First-principles data

formula & space group & theory & remark & highest optical phonon frequency at Γ [cm^-1] \\
\hline
cesium ditungstate & P$\bar{3}$m1, No. 164 & r²SCAN & without LO-TO splitting & 1004 \\
NaYCl$_4$ & P$\bar{1}$, No. 2 & r²SCAN+rVV10 & without LO-TO splitting & 290 \\